Computed values

With DFT (PBEsol), we obtain for $\mathrm{Zr_{Ti}}$ in Zn$_3$Ti$_3$N (Fd$\bar{3}$m) (substituted fraction x = 1/12) a ΔE$_{sub}$ of 0.12 eV. Calculations on $\mathrm{Br_{Te}}$ (site 1 of 4) in Mo$_4$S$_3$SeTe$_4$ (P3m1) (substituted fraction x = 1/12) with rev-vdW-DF2 yield a ΔE$_{sub}$ of -0.15 eV. Calculations on $\mathrm{Sn_{Ti}}$ (next to 4 C and 2 N) in Ti$_3$HfC$_2$N$_2$ (P4/mmm) (substituted fraction x = 1/12) with DFT (PBEsol) yield a ΔE$_{sub}$ of 5.99 eV. Calculations on $\mathrm{Y_{Ba}}$ in rhombohedral TaBiBa$_2$O$_6$ (substituted fraction x = 1/6) with MACE-MPA-0 (machine-learned potential) yield a ΔE$_{sub}$ of -0.54 eV. Calculations on $\mathrm{Ni_{Ir}}$ in Co$_3$Ir$_2$ (I4/mmm) (substituted fraction x = 1/10) with hybrid DFT (HSE06) (remark: doubtful: it includes the strain energy of another functional's geometry) yield a ΔE$_{sub}$ of -0.47 eV. Calculations on $\mathrm{Ag_{In}}$ in In$_2$ZnPt$_9$ (P4/mmm) (substituted fraction x = 1/4) with hybrid DFT (HSE06) yield a ΔE$_{sub}$ of 2.31 eV. With DFT (r2SCAN), we obtain for Co substituting for Pt in PtPd4InGe (P4/mmm) (1 in 4) (remark: doubtful) a ΔE$_{sub}$ of 0.83 eV. With DFT (r2SCAN), we obtain for $\mathrm{Pt_{Ni}}$ in In$_2$Ni$_3$Se$_2$ shandite (substituted fraction x = 1/12) a ΔE$_{sub}$ of -0.27 eV. With hybrid DFT (HSE06), we obtain for $\mathrm{Se_{As}}$ (site 1 of 2) in In$_8$N$_3$As$_5$ (I$\bar{4}$m2) (substituted fraction x = 1/10) a ΔE$_{sub}$ of -0.93 eV. With DFT (LDA), we obtain for $\mathrm{Cu_{Cd}}$ in wurtz-stannite CdAg$_2$SiS$_4$ (substituted fraction x = 1/4) (remark: doubtful: it includes the strain energy of another functional's geometry) a ΔE$_{sub}$ of 0.94 eV. With MACE-MPA-0+D3(BJ) (machine-learned potential), we obtain for Sn substituting for Ga (site 1 of 2) in Mg3Ga2Si3N8 (P-4) (1 in 4) a ΔE$_{sub}$ of 1.25 eV. With PET-MAD-S 1.6 (machine-learned potential), we obtain for Ba substituting for Sr in SrPd2Ga5 (Immm) (1 in 4) a ΔE$_{sub}$ of -0.02 eV.